DFT results

wurtzite gallium nitride [P6_3mc, hexagonal], F_i-Ge_Ga, lowest-energy configuration for each charge state by DFT-HSE06 (remark: the pair may not be bound; not checked against measurements) => trap level Et − Ev (0/2+) 0.22 eV, d(ET − EV)/dp, +2/0 level -16 meV/GPa, d[EC − ε(+2/0)]/dP 54 meV/GPa
bare alpha-Al2O3 (0001), C atom (in CH3; bonded to 3 H, and to Al of the surface; one of 2 alike) of reacted AlMe3 (split into CH3Al (on O) and 2 × CH3 (on Al)), 0.73 nm⁻² coverage by PBEsol ΔSCF on r2SCAN+rVV10 geometries (remark: not checked against measurements; other products may be lower) => ΔEB(C 1s) relative to gaseous Me3Al (reference C bound to 3 H and Al) -1.76 eV
decomposition of chemisorbed or physisorbed CH3NH to surface-bound CH2NH and H on N/Ti-terminated TiN(100) by harmonic transition-state theory on RPBE//rev-vdW-DF2 => log10(kf/s⁻¹) at 200 °C 0.9, log10(kf/s⁻¹) at 300 °C 2.8, log10(kf/s⁻¹) at 400 °C 4.2, log10 of the reverse rate constant in s⁻¹ at 300 °C, per site at unit coverages 11.8
CH3C(CH2)NC(CH2)N(ads) → CH3CCH2(ads) + CH2C(N)N(ads) on mixed-terminated (Ni/Si) NiSi(111) by rev-vdW-DF2 (remark: not checked against measurements) => reaction energy with each species adsorbed separately -0.71 eV
Hf0.5Zr0.5O2/SiO2/(001) Si heterostructure, O atom (bonded to 1 Si at 1.64 Å and 1 Hf at 1.96 Å with an angle of 127°; 2.0 Å into the amorphous SiO2 from the SiO2/Hf0.5Zr0.5O2 interface nearest the channel's upper face) in a stack by HSE06 ΔSCF (remark: atoms' shifts narrowly missed their lab check; one small model of the interface) => ΔEB(O 1s) relative to the average inside the amorphous SiO2 on the upper channel face -0.72 eV
amorphous HfO2 with 6.7 OH per nm², dichlorobis(cyclopentadienyl)hafnium adsorbed on a full inhibitor layer of acetic acid (bound by AcOH + OH* → C2H3O2* + H2O; 6.7 per nm²), 1.19 nm² cell by transition-state theory on r2SCAN+rVV10 (remark: not checked against measurements; one patch of a glass that a learned potential made; with estimated vibrations) => Arrhenius activation energy Ea,des for desorption of the intact molecule, T = 250 °C 0.81 eV, log10 of the pre-exponential factor for molecular desorption in s⁻¹ at 250 °C 17.6, common logarithm of k_des in s⁻¹ for the molecularly adsorbed species leaving intact at 150 °C 8.0, common logarithm of k_des in s⁻¹ for the molecularly adsorbed species leaving intact at 250 °C 9.9, common logarithm of k_des in s⁻¹ for the molecularly adsorbed species leaving intact at 350 °C 11.1
gas-phase reaction Si(CH3)3(NHSi(CH3)3) + Si(OH)(CH3)(OSiH3)2 → Si(CH3)(OSiH3)2(OSi(CH3)3) + Si(CH3)3(NH2), second reactant: a molecular model of a silanol beside a methyl; surface modeled: a low-k organosilicate by PW6B95-D3(BJ)//ωB97X-D3(BJ) (remark: not checked against measurements) => 298 K reaction enthalpy -64.1 kJ mol⁻¹
Co + Br system (two neutral atoms in free space), for the lowest-energy unrestricted determinant found by scalar-relativistic ωB97M-V (remark: unlike r2SCAN's) => excess of α over β electrons at an interatomic distance of 1 Å 0.00
amorphous InGaZnO4, Zn atom (bonded to 5 O; 2.68 Å from the defect) at interstitial H (charge -1; as H on metal; nearest metals In at 2.1 Å, In at 2.1 Å, Zn at 2.7 Å, Ga at 2.7 Å and In at 2.7 Å) by DFT-r2SCAN (remark: not checked against measurements; a learned potential made the glass; usually not the lowest form at this charge; without the cell's charged background, about 0.2 eV higher per unit of positive charge; with the core hole its sign may differ) => ΔEB(Zn 1s, initial state) with respect to the pristine-film Zn average -0.19 eV, ΔEB(Zn 1s, initial state) with respect to the same site in the defect-free cell -0.03 eV
a single Ru adatom on bare MgO(100) by transition-state theory on rev-vdW-DF2 with r2SCAN+rVV10's prefactor (remark: the same calculation in r2SCAN+rVV10 missed its lab check on barriers; assumes that the spin changes freely along the path) => hop frequency per pathway in the easiest direction at 25 °C 660 s⁻¹, hop frequency per pathway in the easiest direction at 100 °C 54000 s⁻¹, hop frequency per pathway in the easiest direction at 250 °C 8.1e+06 s⁻¹, hop frequency per pathway in the easiest direction at 400 °C 1.3e+08 s⁻¹
dimerized Si(100) (2×1) with a monolayer of Cl, one on each dimer atom, Ga atom (in C4H10Ga; bonded to 2 C, and to Cl of the surface) of reacted GaEt3 (split into C4H10ClGa (with Cl from the slab, with no bond to the surface) and C2H5 (on Si)), 0.85 nm⁻² coverage by r2SCAN ΔSCF on r2SCAN+rVV10 geometries (remark: its lab check passed, but had no case like this; its calibration, in a metal, may not carry over; other products may be lower) => Ga 2p3/2 XPS binding energy referred to the vacuum level of the surface before adsorption and calibrated to a single measured peak 1122.62 eV
OH-terminated α-cristobalite SiO2(101) with 4.9 single Si-OH groups per nm², band of the O-H stretch of weakly hydrogen-bonded OH bonded to Si (one mode per cell) at the reacting site before the step O-H* + Hf(MeCp)2Me(OMe) → O-Hf(MeCp)2(OMe)* + CH4, 1.6 nm² surface cell by DFT-PBEsol (remark: not checked against measurements) => IR intensity per cell with the field normal to the surface 15 km/mol